DFT results

AlNi [Pm-3m], Re at the Al position by DFT (PBEsol) (remark: not checked against measurements; it's magnetic in only some functionals) -> ΔE<sub>f</sub> relative to the most stable Re site (Ni-rich limit set by E<sub>f</sub> = 0 for a native defect) 0.00 eV, ΔE<sub>f</sub> relative to the most stable Re site (Al-rich limit set by E<sub>f</sub> = 0 for a native defect) 1.92 eV, formation energy above that of the most favorable Re site, for chemical potentials at the middle of their allowed range 0.92 eV
RuAl [Pm-3m], S on Al's site by DFT (r2SCAN) (remark: not checked against measurements) -> ΔE<sub>f</sub> relative to the most stable S site (Ru-rich limit set by E<sub>f</sub> = 0 for a native defect) 0.00 eV, ΔE<sub>f</sub> relative to the most stable S site (Al-rich limit set by E<sub>f</sub> = 0 for a native defect) 0.00 eV, formation energy above that of the most favorable S site, for chemical potentials at the middle of their allowed range 0.00 eV
reactant complex for MoOCl<sub>4</sub>(g) + B(OH)(OSiH<sub>3</sub>)<sub>2</sub>(g) → MoO(OB(OSiH<sub>3</sub>)<sub>2</sub>)Cl<sub>3</sub>(g) + HCl(g), singlet; second reactant: a molecular model of boron's hydroxyl; surface modeled: silica by ωB97X-D3(BJ) -> H–Cl separation for the bond created by the reaction 2.84 Å, Mayer bond order for the hydrogen–chlorine bond established in the course of the reaction 0.00
gas-phase reaction Bi(OtBu)3 → Bi(OtBu)2 + OtBu by a collision-limit estimate on ωB97M-V//PBE0-D3(BJ) (remark: not checked against measurements) -> common logarithm of an upper bound on the high-pressure-limit rate constant in s⁻¹ at 200 °C -9.6, common logarithm of an upper bound on the high-pressure-limit rate constant in s⁻¹ at 300 °C -4.3, common logarithm of an upper bound on the high-pressure-limit rate constant in s⁻¹ at 400 °C -0.6
Mg at the Σ5 (210)[001] symmetric tilt grain boundary in fcc Ir, substitutional (Ir replaced), solute loading 1.21 atoms per nm² by PBEsol + Landauer transport (remark: the same calculation in r2SCAN missed its lab check on pure metals' clean boundaries; may not be converged) -> change in specific resistance relative to the clean grain boundary 0.071 fΩ m², ASR (area-specific resistance) 0.519 fΩ m², R̄ 51.8 %, specific Landauer conductance (per unit area) 0.9969 ×10¹⁵ S/m²
cubic diamond (C), substitutional Cl dopant, defect charge +1, concentration 1e20 cm⁻³, carrier-phonon scattering not included by r2SCAN + T-matrix and Boltzmann transport (remark: this method missed its lab check on dopants that give free carriers) -> mean defect scattering rate of 4 THz phonons 1.7 ns⁻¹, mean defect scattering rate of 6 THz phonons 12 ns⁻¹, mean defect scattering rate of 8 THz phonons 64 ns⁻¹, mean defect scattering rate of 12 THz phonons 410 ns⁻¹, mean defect scattering rate of 16 THz phonons 240 ns⁻¹, mean defect scattering rate of 24 THz phonons 160 ns⁻¹
a-Ga<sub>2</sub>O<sub>3</sub>, O atom (bonded to 3 Ga; 3.07 Å from the defect) at interstitial H (charge -1; as a hydroxyl; nearest metals Ga at 2.5 Å, Ga at 2.6 Å, Ga at 2.6 Å, Ga at 2.7 Å and Ga at 3.0 Å) by HSE06 on r2SCAN geometries (remark: such values missed their lab check; a learned potential made the glass; metals trap two of the electrons, and in HSE06 such forms are almost never as stable as charge +1) -> oxygen-17 quadrupolar coupling C_Q 5.53 MHz
a 6-atom Rh cluster on α-cristobalite SiO2(101) with 4.9 F per nm², lowest form found, unreacted with the surface by DFT (PBEsol) (remark: the same calculation in r2SCAN+rVV10 missed its lab check; rests on an intact structure that is metastable against reacting with the surface) -> reaction energy for dissociation into adsorbed fragments of 4 and 2 atoms 5.04 eV, reaction energy for dissociation into adsorbed fragments of 3 and 3 atoms 5.51 eV
non-crystalline InGaZnO<sub>4</sub> formed by cooling at 270 kelvin per picosecond, O atom (bonded to 1 In, 2 Ga and 1 Zn; 2.96 Å from the defect) at interstitial H (charge -1; as H on metal; nearest metals Zn at 1.7 Å, In at 1.9 Å, Zn at 2.6 Å, Ga at 2.8 Å and Ga at 3.0 Å) by HSE06 on r2SCAN geometries (remark: such values missed their lab check; a learned potential made the glass; usually not the lowest form at this charge) -> oxygen-17 quadrupolar coupling C_Q 2.63 MHz
Ta2N [P-31m], Cl migration by the interstitial mechanism, at rest Cl takes a site of N and pushes that atom out, in the fastest direction, within the (001) plane, under 1 bar of Cl2, as if the solution stayed dilute and no compound formed by RPBE + harmonic transition-state theory on rescaled r2SCAN geometries and vibrations (remark: not checked against measurements; the lowest interstitial has a host atom off its site, which may take a high barrier to reach; the small cell strains the saddle, raising its energy; reaching this path from the most stable site may cost more) -> log10 permeability in atoms/(m·s) at 100 °C -67.9, log10 permeability in atoms/(m·s) at 400 °C -30.2, log10 permeability in atoms/(m·s) at 800 °C -12.7
hexafluoroacetylacetone (enol) adsorbed on hydroxylated monoclinic HfO2(-111), with 2.3 terminal OH and 2.3 bridging OH per nm², undissociated, 0.76 molecules/nm² by r2SCAN+rVV10 (remark: at best metastable, as a reacted form is lower in r2SCAN+rVV10; a bond of the surface opens) -> surface deformation energy 2.61 eV, distortion energy of the adsorbate, E<sub>dist</sub>,ads 3.79 eV, interaction energy (E<sub>int</sub>) of the distorted fragments, adsorbate and surface -8.19 eV, adsorption energy contribution from nonlocal vdW correlation -0.72 eV
interstitial Cu in amorphous La<sub>2</sub>O<sub>3</sub>, in charge state +1, E<sub>F</sub> = (E<sub>VBM</sub> + E<sub>CBM</sub>)/2, averaged over the most favourable site per cell by DD-PBE0 on r2SCAN geometries (remark: not checked against measurements; a learned potential made the glass; the glass settled further in some cells) -> dissolution energy with respect to a free Cu atom -3.22 eV